Relaxed structures from a DFT study of these cases:
- perovskite BaTiO3 with 4 Ca for Ba and 4 Zr for Ti in 8 formula units; one quasi-random cell, stress-free
- perovskite CaZrO3; stress-free

They can include metastable forms, forms that only their symmetry keeps from distorting, and reference structures, such as a clean host or a free molecule. Many lattices were held, and may come from another functional. Learned potentials proposed many of the starting structures, and made any amorphous part.

A crystal, started in the perovskite structure (4 Ba, 4 Ca, 24 O, 4 Ti and 4 Zr atoms), loosely relaxed in PBEsol with the lattice free:
40
Lattice="7.99 -0.0026 -0.002 -0.0026 8.1637 -0.0061 -0.002 -0.006 7.9381" pbc="T T T"
Ba 0.095 0.107 0.014
Ba 0.002 4.089 0.03
O 5.657 5.522 0.011
Ca 3.914 0.577 0.08
O 5.762 2.335 0.093
Ca 3.908 4.009 0.182
O 5.606 0.003 1.671
O 2.233 0.018 1.801
O 7.946 6.222 1.773
Zr 5.886 6.186 1.944
O 7.904 1.834 1.956
O 3.88 2.366 2.05
Zr 2.024 6.14 1.987
Ti 2.024 2.195 2.122
Ti 6.07 2.164 2.07
O 1.63 3.983 2.227
O 3.949 5.573 2.294
O 6.219 3.965 2.386
O 5.876 1.725 3.913
Ba 3.918 0.023 4.023
Ba 0.038 0.065 4.011
O 1.969 1.877 3.985
Ca 4.155 4.013 4.006
Ca 0.004 4.481 4.023
O 1.718 6.213 4.037
O 6.159 6.353 3.97
O 6.191 4.056 5.511
O 3.88 5.753 5.617
O 1.682 4.027 5.721
Ti 1.96 2.294 5.947
O 3.884 2.318 5.902
O 0.036 1.849 6.021
Zr 5.965 2.095 5.967
Zr 5.901 6.114 6.012
Ti 2.058 6.18 6.012
O 0.012 6.209 6.169
O 2.241 7.997 6.203
O 5.658 -0.006 6.302
O 2.079 2.229 7.924
O 2.224 5.709 7.889

A crystal, started in the perovskite structure (4 Ba, 4 Ca, 24 O, 4 Ti and 4 Zr atoms), loosely relaxed in PBEsol with the lattice free:
40
Lattice="8.0925 0.0032 -0.0053 0.0032 8.0461 -0.0073 -0.0054 -0.0073 7.9562" pbc="T T T"
Ba 0.05 0.087 0.022
Ca 3.971 3.643 -0.005
Ba 8.081 4.014 -0.006
O 6.322 1.917 0.056
O 4.072 6.475 1.619
O 4.11 1.766 1.669
O 5.794 3.976 1.689
Ti 5.885 1.994 1.916
O 2.536 3.979 1.896
Zr 6.007 6.027 1.933
O 1.93 0.132 1.972
Zr 2.096 5.973 1.97
Ti 1.987 2.092 2.09
O 6.303 0.117 2.203
O 0.186 2.35 2.214
O 0.055 5.754 2.297
O 2.359 2.147 3.95
O 5.859 2.38 3.891
Ca 7.765 4.024 3.917
Ba 0.124 0.004 3.975
Ba 4.027 0.044 3.978
Ca 3.955 3.962 4.01
O 5.785 5.638 3.968
O 2.431 5.975 4.021
O 0.159 5.722 5.639
O 6.322 0.02 5.718
O 0.107 2.357 5.719
O 1.879 0.165 5.95
Ti 2.046 5.837 5.938
Ti 2.016 2.001 5.996
Zr 6.033 2.035 5.952
O 2.471 4.063 6.02
Zr 5.938 6.047 6.005
O 4.019 1.798 6.215
O 3.988 6.443 6.238
O 5.704 4.032 6.285
Ca 3.568 0.036 7.906
O 1.963 2.092 7.911
O 1.84 6.102 7.862
O 6.521 6.182 7.937

A crystal, started in the perovskite structure (4 Ba, 4 Ca, 24 O, 4 Ti and 4 Zr atoms), relaxed in PBEsol with the lattice free:
40
Lattice="8.0053 -0.0042 -0.0075 -0.0042 8.1543 0.0013 -0.0075 0.0014 7.9372" pbc="T T T"
Ca 3.997 0.565 0.03
O 5.916 2.281 0.039
Ca 3.937 4.001 0.073
O 5.688 8.132 1.641
O 2.324 0.033 1.742
O 0.027 6.22 1.746
O 0.108 1.846 1.934
Zr 5.94 6.144 1.925
Zr 2.078 6.159 1.917
Ti 5.924 2.225 2.032
O 4.052 2.374 1.982
Ti 1.922 2.145 2.053
O 1.783 3.987 2.24
O 6.377 3.961 2.282
O 4.009 5.603 2.292
O 6.006 1.7 3.862
O 2.102 1.874 3.94
O 6.295 6.318 3.943
Ba 3.989 0.023 3.967
Ba 0.08 0.066 3.96
Ca 3.612 4.058 3.991
Ca 0.022 4.494 3.972
O 1.823 6.189 4.005
O 1.754 3.99 5.64
O 6.393 4.063 5.575
O 3.932 5.736 5.611
Zr 6.005 2.125 5.882
Ti 1.982 2.237 5.931
O 3.954 2.343 5.893
O 0.109 1.819 5.969
Zr 5.911 6.085 5.955
Ti 2.044 6.225 5.995
O 0.107 6.242 6.152
O 2.298 8.032 6.175
O 5.722 8.14 6.24
O 2.29 5.695 7.849
Ba 0.02 0.125 7.93
O 2.152 2.245 7.896
Ba 0.024 4.083 7.93
O 5.716 5.529 7.915

A crystal, started in the perovskite structure (4 Ba, 4 Ca, 24 O, 4 Ti and 4 Zr atoms), relaxed in r2SCAN+rVV10 with the lattice free:
40
Lattice="8.0286 -0.0028 -0.0072 -0.0028 8.1657 0.0003 -0.0072 0.0004 7.9619" pbc="T T T"
Ca 4.001 0.55 0.024
O 5.92 2.294 0.041
Ca 3.947 4.011 0.035
O 5.714 8.152 1.651
O 2.324 0.036 1.756
O 0.028 6.224 1.772
O 0.114 1.864 1.939
Zr 2.087 6.16 1.927
Zr 5.959 6.15 1.934
Ti 5.932 2.227 2.035
O 4.063 2.378 1.998
Ti 1.93 2.15 2.053
O 1.796 3.993 2.242
O 6.379 3.968 2.295
O 4.022 5.625 2.298
O 6.023 1.721 3.874
Ba 4.001 0.02 3.975
Ba 0.08 0.06 3.969
O 2.102 1.893 3.955
Ca 3.662 4.05 3.996
Ca 0.029 4.469 3.981
O 1.838 6.19 4.023
O 6.294 6.332 3.957
O 6.392 4.067 5.585
O 3.944 5.73 5.649
O 1.77 3.996 5.67
Zr 6.023 2.123 5.902
Ti 1.991 2.241 5.94
O 3.965 2.348 5.914
O 0.111 1.837 5.99
Zr 5.933 6.092 5.971
Ti 2.056 6.227 6.006
O 0.109 6.243 6.159
O 2.304 8.04 6.186
O 5.739 8.154 6.258
O 2.165 2.244 7.923
O 5.736 5.555 7.94
O 2.294 5.724 7.875
Ba 0.026 0.114 7.955
Ba 0.027 4.081 7.954

A crystal, started in the perovskite structure (4 Ba, 4 Ca, 24 O, 4 Ti and 4 Zr atoms), relaxed in LDA with the lattice free:
40
Lattice="7.9386 0.0001 -0.0055 0.0001 8.0574 -0.002 -0.0055 -0.0019 7.8681" pbc="T T T"
Ca 3.962 0.563 0.021
O 5.865 2.267 0.043
Ca 3.905 3.928 0.028
O 5.646 -0.001 1.622
O 2.305 0.048 1.732
O 0.031 6.149 1.725
O 0.101 1.831 1.924
Zr 2.07 6.076 1.893
Zr 5.893 6.064 1.907
Ti 1.92 2.113 2.003
Ti 5.878 2.192 2.009
O 4.011 2.359 1.963
O 1.767 3.947 2.233
O 6.336 3.923 2.271
O 3.98 5.548 2.312
O 5.943 1.672 3.83
Ba 3.957 0.005 3.93
Ba 0.087 0.067 3.915
O 2.103 1.859 3.92
Ca 3.569 3.99 3.948
Ca 0.033 4.442 3.924
O 6.261 6.256 3.91
O 1.801 6.117 3.974
O 6.372 4.018 5.519
O 1.735 3.952 5.593
O 3.9 5.653 5.55
Zr 5.958 2.097 5.829
O 0.11 1.79 5.918
Ti 1.967 2.195 5.853
O 3.922 2.346 5.877
Zr 5.868 6.009 5.902
Ti 2.032 6.142 5.934
O 0.11 6.176 6.109
O 2.292 7.953 6.119
O 5.663 8.049 6.201
O 2.13 2.213 7.849
O 5.655 5.441 7.847
O 2.29 5.615 7.776
Ba 0.022 0.122 7.863
Ba 0.031 4.026 7.855
